Calculated properties

Formula, Symmetry, Case, Functional, Remark, Result
HgSb2(110) slab, I41/amd, 10.3 Å thin film, LDA, doubtful, electronic density of states near the Fermi level (within about 0.2 eV) 0.444 states/eV per atom
In5Ir, I4/mcm, "neutral interstitial B, 24-atom supercell", HSE06, -, electronic density of states near the Fermi level (within about 0.4 eV) 0.213 states/eV per atom